Simulation summary

Compound; Space group; System; Functional; Remark; Result
ordered Mg0.5Hg0.5S0.25Se0.75; P3m1; -; PET-OMAD-S (machine-learned potential); without LO-TO splitting; top optical phonon 335 cm⁻¹
Cs2KIn2I5; C2/m; -; DFT-r2SCAN; -; bulk modulus 11 GPa
InCu4Sc; F-43m; +1.6% axial strain in the [001] direction; DFT-PBEsol; -; "density of states within about 0.2 eV of the Fermi level 0.112 states/eV per atom; energy relative to the unstrained cell 1.629 meV/atom; uniaxial stress, positive in tension 2.294 GPa"
Mg3ZnO4; R-3m; +1.6% uniaxial strain along [1-100]; rigid-ion Morse (force field); -; volume 9.5 Å³ per atom
CaMg2Sb2; P-3m1; at 6 GPa; DFT-PBEsol; -; change in volume -10.63 %
LiCa2SrBa; P4/mmm; -; PBEsol+D3(BJ); -; density of states within about 0.2 eV of the Fermi level 1.379 states/eV per atom
Rb2HfCl6; P-3m1; on the lattice of Rb2TiCl6; DFT-HSE06; -; calculated smallest direct gap 5.382 eV
Ag2Pd3Ni5; C2; -; PBEsol+SOC; -; calculated band gap 0.00 eV
Cu2ScLaO4; P-3m1; -; MACE-MPA-0+D3(BJ) (machine-learned potential); -; "elastic constant C44 15.98 GPa; Poisson's ratio (Hill average) 0.382; longitudinal speed of sound in a polycrystal 5.597 km/s; transverse speed of sound in a polycrystal 2.444 km/s; elastic Debye temperature 329.9 K"
PbIn2F4; I4/mmm; -; DFT (LDA); -; energy of formation -2.14 eV per atom
Ga5InP5Sb; P3m1; +1.2% (0001) biaxial strain; optB88-vdW; -; volume 24.0 Å³ per atom
BiCa4Te2I; I4/mmm; -; DFT-PBEsol; -; volume 32.1 Å³ per atom